With HSE06 on r2SCAN geometries, we obtain for an O atom (bonded to 3 In and 1 Ga; 2.71 Å from the defect) at an O vacancy holding one H (charge +1; as H on metal; the missing O was bonded to 2 In and 1 Ga; nearest metals In at 1.9 Å, In at 2.1 Å, Ga at 2.7 Å, Ga at 3.1 Å and Ga at 3.4 Å) in amorphous phase of In-Ga-Zn-O with 3:2:1 cation stoichiometry (remark: such values missed their lab check; a learned potential made the glass; the sign means little, as η is near 1) a quadrupole coupling C_Q of ¹⁷O of -1.19 MHz.
With DFT-r2SCAN, we obtain for the complex formed by a Ca-on-Al substitution and a Ge-on-Al substitution in alpha-alumina (charge 0) a Bader charge of O (mean over 3 atoms 1.6 Å from the defect's centre) of -1.53 e, a Bader charge of O (mean over 3 atoms 2.8 Å from the defect's centre) of -1.63 e, a Bader charge of Al (mean over 2 atoms 2.9 Å from the defect's centre) of 2.52 e, a Bader charge of O (mean over 3 atoms 2.9 Å from the defect's centre) of -1.55 e, a Bader charge of Al (mean over 3 atoms 3.0 Å from the defect's centre) of 2.52 e and a Bader charge of O (mean over 2 atoms 4.6 Å from the defect's centre) of -1.68 e.
With optB86b-vdW on r2SCAN geometries, we obtain for vacancy-mediated Os diffusion in NbC (niobium carbide) (Fm-3m) (on Nb's site, paired with a vacancy of Nb) (remark: the same calculation in r2SCAN missed its lab check) an activation energy of diffusion at a fixed vacancy concentration of 4.14 eV.
Calculations on a Zr atom (in C4H14N2OZr; bonded to O and 2 N, and to 3 O of the surface) of the adsorbed product of the step O-Zr(NMe2)3* + H2O → O-Zr(NMe2)2(OH)* + HNMe2 (earlier: Zr(NMe2)4 binds at O-H and loses NMe2 as HNMe2) on amorphous Ta<sub>2</sub>O<sub>5</sub> surface with OH at an areal density of 4.7 nm⁻² (coverage 0.79 per nm²) with PBEsol ΔSCF on r2SCAN+rVV10 geometries (remark: not checked against measurements; one small patch, and a learned potential made the glass; the surface is metastable, as it has a lower form; one NMe2 had taken a further hydrogen beforehand, which the equation doesn't show; the product may have lower forms; less sure for a transition metal in a compound) yield a core-level Zr 3d5/2 binding-energy shift (relative to Zr bonded to 4 N in gaseous Zr(NMe2)4) of 1.18 eV.
With ωB97M-V//ωB97X-D3(BJ), we obtain for the exit-channel complex of the gas-phase SiH<sub>2</sub>F<sub>2</sub> + AlH<sub>3</sub> → SiH<sub>3</sub>F + AlH<sub>2</sub>F ligand exchange (singlet) (remark: not checked against measurements) an enthalpy at 298 K relative to the separated reactants of -89.8 kJ/mol.
With rev-vdW-DF2, we obtain for Ru(acac)3 adsorbed on Ru(10-15) precovered with 5.9 CO per nm² (1.69 nm² cell, acac: acetylacetonate) (remark: this method missed its lab check on clean surfaces) an adsorption energy (negative if bound) of -4.14 eV and a change in adsorption energy from the clean surface (positive if weaker) of 1.46 eV.
With r2SCAN+rVV10, we obtain for a free-standing (210) film of 12 cation layers cut from antipolar orthorhombic (Pbca) ZrO2 (indexed on a 10.1 × 5.3 × 5.1 Å cell, bare) (remark: not checked against measurements; the k-mesh can miss a band edge) an ionisation energy (mean of both faces) of 5.89 eV, an electron affinity (mean of both faces) of 1.91 eV and a calculated band gap (counting any surface states) of 3.97 eV.
Calculations on a ferroelectric o-phase (Pca21) Hf<sub>0.5</sub>Zr<sub>0.5</sub>O<sub>2</sub> (001) layer between two grounded Hf (0001) contacts (8 cation planes thick, ordered alloy, hcp Hf strained to fit the film, abrupt single-domain model, polarization counted from cubic fluorite, polarized from bottom to top, with one O moved from the film's outermost layer into the electrode at the bottom interface, one per 79 Å², neutral cell, planes counted from the interface that the polarization points away from) with r2SCAN+rVV10 (remark: not checked against measurements; the electrode is strained by up to 5.1%) yield a density of states at the Fermi level in cation plane 1 of 0.10 per eV per cation, a density of states at the Fermi level in cation plane 2 of 0.0049 per eV per cation, a density of states at the Fermi level in cation plane 3 of 0.00046 per eV per cation, a density of states at the Fermi level in cation plane 4 of 6e-05 per eV per cation, a density of states at the Fermi level in cation plane 5 of 0.00014 per eV per cation and a density of states at the Fermi level in cation plane 6 of 0.0018 per eV per cation.